Compound  Symmetry  Case  Functional  Volume [Å³/atom]
HgPbNa$_{2}$Cl$_{6}$  #146  ε_[1$\bar{1}$00] = -0.75%, uniaxial  DFT (r2SCAN)  27